DFT results

## clean m-HfO2(-111), surface O atom (bonded to 2 Hf, and to Si of the adsorbate; 0.1 Å above the adsorbate-free surface's top heavy atom) beside reacted SiMe2(NMe2)2 (split into C4H12NSi (on Hf and O) and C2H6N (on Hf)), θ = 0.76 nm⁻²
HSE06 ΔSCF on r2SCAN+rVV10 geometries results
remark: its lab check passed, but had no case like this; other products may be lower
O 1s XPS peak position on a binding-energy scale zeroed at the adsorbate-free surface's vacuum level and calibrated with one measured line: 536.37 eV
O 1s relative binding energy (substrate line set to zero): 0.89 eV

## clean m-ZrO2(-111), surface O atom (bonded to 2 Zr, and to Si of the adsorbate; 0.2 Å above the adsorbate-free surface's top heavy atom) beside reacted Si2Cl6 (split into Cl4Si2 (on O and Zr) and 2 × Cl (on Zr)), θ = 0.75 nm⁻²
HSE06 ΔSCF on r2SCAN+rVV10 geometries results
remark: its lab check passed, but had no case like this; other products may be lower
O 1s XPS peak position on a binding-energy scale zeroed at the adsorbate-free surface's vacuum level and calibrated with one measured line: 536.58 eV
O 1s relative binding energy (substrate line set to zero): 1.41 eV

## Ge(100)-(2×1) with one OH and one H coadsorbed on each dimer in a non-alternating arrangement along the row, surface O atom (bonded to Ge, and to Si of the adsorbate; level with the adsorbate-free surface's top heavy atom) beside the adsorbed product of the step O-H* + SiH3(NiPr2) → O-SiH3* + HNiPr2, θ = 0.78 nm⁻²
HSE06 ΔSCF on r2SCAN+rVV10 geometries results
remark: its lab check passed, but had no case like this; the product may have lower forms
O 1s XPS peak position on a binding-energy scale zeroed at the adsorbate-free surface's vacuum level and calibrated with one measured line: 535.53 eV

## fluorinated bixbyite Y2O3(111) with a surface F density of 9.3 × 10¹⁴ cm⁻²
HSE06 ΔSCF on r2SCAN+rVV10 geometries results
remark: its lab check passed, but had no case like this; one of several forms of this termination
binding energy E_b of the 1s level of interior oxygen approximately 4 Å deep (with respect to the vacuum level, aligned to one measured peak): 533.79 eV